Computed values

Compound; Symmetry; Method; Result
Ca4AgAu2Bi; No. 166; r2SCAN; "stiffness matrix element C33 45.41 GPa; stiffness matrix element C44 20.43 GPa; enthalpy of mixing ΔH_mix from the R-3m end members Ca4Ag3Bi and Ca4Au3Bi -12.24 meV/atom; Poisson's ratio from the Hill-averaged bulk and shear moduli 0.309; longitudinal wave speed c_L in a polycrystal 3.048 km s⁻¹; isotropic aggregate V_S 1.601 km s⁻¹"
HfPdSi; No. 189; PBEsol; "stiffness matrix element C33 262.3 GPa; stiffness matrix element C44 115.2 GPa; Poisson's ratio from the Hill-averaged bulk and shear moduli 0.297; longitudinal wave speed c_L in a polycrystal 5.192 km s⁻¹; isotropic aggregate V_S 2.791 km s⁻¹; Debye characteristic temperature from elastic data 369.6 K"
BaAgSi; P63/mmc; PBEsol; "stiffness matrix element C33 70.11 GPa; stiffness matrix element C44 21.71 GPa; Poisson's ratio from the Hill-averaged bulk and shear moduli 0.321; longitudinal wave speed c_L in a polycrystal 3.774 km s⁻¹; isotropic aggregate V_S 1.938 km s⁻¹; Debye characteristic temperature from elastic data 215.7 K"
Y3RhGa3Sn2; No. 189; PBEsol; "stiffness matrix element C33 159.9 GPa; stiffness matrix element C44 74.73 GPa; Poisson's ratio from the Hill-averaged bulk and shear moduli 0.241; longitudinal wave speed c_L in a polycrystal 4.570 km s⁻¹; isotropic aggregate V_S 2.670 km s⁻¹; Debye characteristic temperature from elastic data 319.1 K"
MgY2Rh3; No. 164; PBEsol; "stiffness matrix element C33 186.6 GPa; stiffness matrix element C44 47.07 GPa; Poisson's ratio from the Hill-averaged bulk and shear moduli 0.326; longitudinal wave speed c_L in a polycrystal 4.830 km s⁻¹; isotropic aggregate V_S 2.453 km s⁻¹; Debye characteristic temperature from elastic data 313.3 K"
Y2Ni2Te; No. 187; PBEsol; "stiffness matrix element C33 136.5 GPa; stiffness matrix element C44 28.89 GPa; Poisson's ratio from the Hill-averaged bulk and shear moduli 0.349; longitudinal wave speed c_L in a polycrystal 4.356 km s⁻¹; isotropic aggregate V_S 2.098 km s⁻¹; Debye characteristic temperature from elastic data 252.6 K"
Y5ScAl4; No. 123; PBEsol; "stiffness matrix element C33 74.66 GPa; stiffness matrix element C44 66.34 GPa; Poisson's ratio from the Hill-averaged bulk and shear moduli 0.256; longitudinal wave speed c_L in a polycrystal 5.118 km s⁻¹; isotropic aggregate V_S 2.929 km s⁻¹; Debye characteristic temperature from elastic data 337.4 K"
Hf2WSi2; P4/mbm; HSE06; "stiffness matrix element C33 283.6 GPa; stiffness matrix element C44 156.8 GPa; Poisson's ratio from the Hill-averaged bulk and shear moduli 0.241; longitudinal wave speed c_L in a polycrystal 5.435 km s⁻¹; isotropic aggregate V_S 3.173 km s⁻¹; Debye characteristic temperature from elastic data 411.4 K"
NbMoSn4; No. 140; PBEsol; "stiffness matrix element C33 239.8 GPa; stiffness matrix element C44 62.50 GPa; Poisson's ratio from the Hill-averaged bulk and shear moduli 0.259"
Zr2TiSe6; No. 162; rVV10; "stiffness matrix element C33 43.96 GPa; stiffness matrix element C44 11.53 GPa; Poisson's ratio from the Hill-averaged bulk and shear moduli 0.245"
MnFe5; P6/mmm; HSE06; "stiffness matrix element C33 600.3 GPa; stiffness matrix element C44 138.6 GPa; highest zone-center phonon frequency of the computed cell 354.5 1/cm; Poisson's ratio from the Hill-averaged bulk and shear moduli 0.274; longitudinal wave speed c_L in a polycrystal 7.772 km s⁻¹; isotropic aggregate V_S 4.334 km s⁻¹"
SrCa8Mg4; No. 139; PBEsol; "stiffness matrix element C33 35.34 GPa; stiffness matrix element C44 8.68 GPa; Poisson's ratio from the Hill-averaged bulk and shear moduli 0.305"
Hf2TaS4Se2; P-3m1; rVV10; "stiffness matrix element C33 46.87 GPa; stiffness matrix element C44 11.50 GPa; Poisson's ratio from the Hill-averaged bulk and shear moduli 0.236"
Hf2ZrNbN4; No. 119; PBEsol; "stiffness matrix element C33 645.5 GPa; stiffness matrix element C44 116.6 GPa; Poisson's ratio from the Hill-averaged bulk and shear moduli 0.263; longitudinal wave speed c_L in a polycrystal 6.797 km s⁻¹; isotropic aggregate V_S 3.853 km s⁻¹; Debye characteristic temperature from elastic data 568.7 K"
BaIr4Si4; No. 87; PBEsol; "stiffness matrix element C33 256.5 GPa; stiffness matrix element C44 68.80 GPa; Poisson's ratio from the Hill-averaged bulk and shear moduli 0.344; longitudinal wave speed c_L in a polycrystal 4.855 km s⁻¹; isotropic aggregate V_S 2.367 km s⁻¹; Debye characteristic temperature from elastic data 305.5 K"
Ti3FeRh2; No. 123; PBEsol; "stiffness matrix element C33 274.9 GPa; stiffness matrix element C44 63.24 GPa; Poisson's ratio from the Hill-averaged bulk and shear moduli 0.355; longitudinal wave speed c_L in a polycrystal 6.048 km s⁻¹; isotropic aggregate V_S 2.868 km s⁻¹; Debye characteristic temperature from elastic data 400.8 K"
MgSeO4; I-4; LDA; "stiffness matrix element C33 12.75 GPa; stiffness matrix element C44 3.55 GPa; Poisson's ratio from the Hill-averaged bulk and shear moduli 0.304; longitudinal wave speed c_L in a polycrystal 2.613 km s⁻¹; isotropic aggregate V_S 1.387 km s⁻¹; Debye characteristic temperature from elastic data 177.0 K"
Sr2CN2F2; No. 164; PBEsol; "stiffness matrix element C33 123.4 GPa; stiffness matrix element C44 7.99 GPa; Poisson's ratio from the Hill-averaged bulk and shear moduli 0.382; longitudinal wave speed c_L in a polycrystal 4.958 km s⁻¹; isotropic aggregate V_S 2.170 km s⁻¹; Debye characteristic temperature from elastic data 286.5 K"
LaPtBi; No. 186; PBEsol; "stiffness matrix element C33 80.97 GPa; stiffness matrix element C44 48.49 GPa; Poisson's ratio from the Hill-averaged bulk and shear moduli 0.329; longitudinal wave speed c_L in a polycrystal 3.273 km s⁻¹; isotropic aggregate V_S 1.651 km s⁻¹; Debye characteristic temperature from elastic data 187.4 K"
TiRh4Al5; No. 123; PBEsol; "stiffness matrix element C33 234.9 GPa; stiffness matrix element C44 122.2 GPa; Poisson's ratio from the Hill-averaged bulk and shear moduli 0.270; longitudinal wave speed c_L in a polycrystal 6.572 km s⁻¹; isotropic aggregate V_S 3.688 km s⁻¹; Debye characteristic temperature from elastic data 510.8 K"
Hf5Fe4Al; P4/mmm; PBEsol; "stiffness matrix element C33 202.2 GPa; stiffness matrix element C44 66.45 GPa; largest on-site spin moment 0.645 Bohr magnetons; Poisson's ratio from the Hill-averaged bulk and shear moduli 0.331; longitudinal wave speed c_L in a polycrystal 4.480 km s⁻¹; isotropic aggregate V_S 2.251 km s⁻¹"
Ti4FeZn; No. 123; PBEsol; "stiffness matrix element C33 169.7 GPa; stiffness matrix element C44 79.45 GPa; Poisson's ratio from the Hill-averaged bulk and shear moduli 0.308; longitudinal wave speed c_L in a polycrystal 6.147 km s⁻¹; isotropic aggregate V_S 3.237 km s⁻¹; Debye characteristic temperature from elastic data 440.1 K"
Y3PtPd2Sn3; No. 189; PBEsol; "stiffness matrix element C33 142.8 GPa; stiffness matrix element C44 63.74 GPa; Poisson's ratio from the Hill-averaged bulk and shear moduli 0.297; longitudinal wave speed c_L in a polycrystal 4.479 km s⁻¹; isotropic aggregate V_S 2.405 km s⁻¹; Debye characteristic temperature from elastic data 289.2 K"
MgHgPbSiP4; No. 82; PBEsol; "stiffness matrix element C33 93.08 GPa; stiffness matrix element C44 37.41 GPa; highest zone-center phonon frequency of the computed cell 455.8 1/cm; enthalpy of mixing ΔH_mix from the I-4 end members MgHgSi2P4 and MgHgPb2P4 3.143 meV/atom; Poisson's ratio from the Hill-averaged bulk and shear moduli 0.310; longitudinal wave speed c_L in a polycrystal 4.483 km s⁻¹"
YPdAs2; P4/nmm; PBEsol; "stiffness matrix element C33 142.9 GPa; stiffness matrix element C44 46.93 GPa; Poisson's ratio from the Hill-averaged bulk and shear moduli 0.306; longitudinal wave speed c_L in a polycrystal 4.511 km s⁻¹; isotropic aggregate V_S 2.384 km s⁻¹; Debye characteristic temperature from elastic data 297.8 K"
YAu4Zn3; No. 166; PBEsol; "stiffness matrix element C33 122.6 GPa; stiffness matrix element C44 27.82 GPa; Poisson's ratio from the Hill-averaged bulk and shear moduli 0.379; longitudinal wave speed c_L in a polycrystal 3.489 km s⁻¹; isotropic aggregate V_S 1.543 km s⁻¹; Debye characteristic temperature from elastic data 199.6 K"
Zr3NbC2N2; No. 166; PBEsol; "stiffness matrix element C33 477.3 GPa; stiffness matrix element C44 208.2 GPa; Poisson's ratio from the Hill-averaged bulk and shear moduli 0.223; longitudinal wave speed c_L in a polycrystal 8.388 km s⁻¹; isotropic aggregate V_S 5.008 km s⁻¹; Debye characteristic temperature from elastic data 724.5 K"
SrPtZn; No. 189; PBEsol; "stiffness matrix element C33 125.6 GPa; stiffness matrix element C44 45.49 GPa; Poisson's ratio from the Hill-averaged bulk and shear moduli 0.329; longitudinal wave speed c_L in a polycrystal 3.456 km s⁻¹; isotropic aggregate V_S 1.744 km s⁻¹; Debye characteristic temperature from elastic data 210.5 K"
BaLaZn4; No. 191; PBEsol; "stiffness matrix element C33 55.25 GPa; stiffness matrix element C44 6.46 GPa; Poisson's ratio from the Hill-averaged bulk and shear moduli 0.357"
Sr2MgZn; P4/mmm; HSE06; "stiffness matrix element C33 28.42 GPa; stiffness matrix element C44 21.04 GPa; Poisson's ratio from the Hill-averaged bulk and shear moduli 0.234"
CaZnCdTeO6; No. 146; PBEsol; "stiffness matrix element C33 172.9 GPa; stiffness matrix element C44 55.91 GPa; highest zone-center phonon frequency of the computed cell 700.5 1/cm; enthalpy of mixing ΔH_mix from the R3 end members CaZn2TeO6 and CaCd2TeO6 30.54 meV/atom; Poisson's ratio from the Hill-averaged bulk and shear moduli 0.321; longitudinal wave speed c_L in a polycrystal 5.940 km s⁻¹"
Nb2Pt; No. 129; r2SCAN; "stiffness matrix element C33 327.0 GPa; stiffness matrix element C44 51.23 GPa; Poisson's ratio from the Hill-averaged bulk and shear moduli 0.363; longitudinal wave speed c_L in a polycrystal 4.866 km s⁻¹; isotropic aggregate V_S 2.255 km s⁻¹; Debye characteristic temperature from elastic data 292.9 K"